Computed values

IGZO (ZnInGaO4) (No. 160), lanthanum at the zinc position (La_Zn), ordered cell, defect charge +1
functional: r²SCAN
shortest La–O interatomic distance: 2.21 Å
spring constant for stretching between lanthanum and the closest oxygen atom: 8.9 eV/Å²
La–O distance (2nd to 4th nearest O atoms): 2.27 Å
k_stretch(La–O) for the 2nd–4th closest O atoms to La: 7.7 eV/Å²
5th shortest La–O interatomic distance: 2.55 Å
bond-stretching force constant k between La and its 5th closest O atom: 2.0 eV/Å²